## AgAuS in P1, P1 order with 62% unlike pairs
rev-vdW-DF2 results
theoretical band gap: 1.25 eV

## YCuSi in P4/nmm
DFT-PBEsol results
theoretical band gap: 0.00 eV

## BaCdBiF in P4/nmm
B3PW91 results
theoretical band gap: 1.20 eV

## LaFCl2 in R3m
DD-PBE0 results
theoretical band gap: 7.24 eV

## CoAlCl6 in C2/m
rev-vdW-DF2 results
theoretical band gap: 1.21 eV

## C7H3ClN2O2 in P-1, at a pressure of 6 GPa
HSE06+D3(BJ) results
theoretical band gap: 3.43 eV

## InGa3P2Sb2 in Cmm2, ordered Cmm2 structure
SCAN results
theoretical band gap: 0.00 eV

## C8H6O4 in P-1, at a pressure of 2 GPa
PBEsol0 results
theoretical band gap: 4.19 eV

## Pt3Ge in I4/mcm, at a pressure of 9 GPa
WC results
theoretical band gap: 0.00 eV

## Ag2HgSnS2Te2 in Fmm2
hybrid DFT (HSE06) results
theoretical band gap: 0.34 eV

## Li2CdSiS2Se2 in C2
DD-PBE0 results
theoretical band gap: 3.57 eV

## Hf3ZrS5Te3 in P3m1, (0001) in-plane biaxial strain of +2.4%
DFT (LDA) results
theoretical band gap: 0.00 eV

## ordered Hf0.5Ti1.5Sn in P-3m1, P-3m1 atomic arrangement with 57% mixed pairs
rSCAN results
theoretical band gap: 0.00 eV

## Mg4SSe2Te in I-42m
hybrid DFT (HSE06) results
theoretical band gap: 3.38 eV

## TiSi in Cmmm
DFT (r2SCAN) results
theoretical band gap: 0.00 eV
experiment: TiSi (Pnma): band gap = 0 eV (metallic, no gap)

## Cu4NiCd in P4/mmm
MS-B86bl results
theoretical band gap: 0.00 eV